formula & space group & method & result \\
\hline
Bi4SnCa2 & I4/mmm & r2SCAN+rVV10 & Ca 3d contribution to N(EF) in states per eV per Ca atom 0.24; Sn 5s contribution to N(EF) in states per eV per Sn atom 0.043; Sn 5p contribution to N(EF) in states per eV per Sn atom 0.62; Bi 6s contribution to N(EF) in states per eV per Bi atom 0.040; Bi 6p contribution to N(EF) in states per eV per Bi atom 0.43 \\
ZrYSb2 & R-3m & r2SCAN+rVV10 & Y 4d contribution to N(EF) in states per eV per Y atom 0.42; Zr 4d contribution to N(EF) in states per eV per Zr atom 1.41; Sb 5s contribution to N(EF) in states per eV per Sb atom 0.008; Sb 5p contribution to N(EF) in states per eV per Sb atom 0.13 \\
Y6Si2AsS3 & C2/m & r2SCAN & Y 4d contribution to N(EF) in states per eV per Y atom 0.26; Si 3p contribution to N(EF) in states per eV per Si atom 0.12; As 4s contribution to N(EF) in states per eV per As atom 0.001; As 4p contribution to N(EF) in states per eV per As atom 0.055; S 3p contribution to N(EF) in states per eV per S atom 0.040 \\
Ir3NiCa2Ge4 & P-4m2 & r2SCAN & Ca 3d contribution to N(EF) in states per eV per Ca atom 0.40; Ni 3d contribution to N(EF) in states per eV per Ni atom 0.60; Ir 5d contribution to N(EF) in states per eV per Ir atom 0.60; Ge 4s contribution to N(EF) in states per eV per Ge atom 0.050; Ge 4p contribution to N(EF) in states per eV per Ge atom 0.42 \\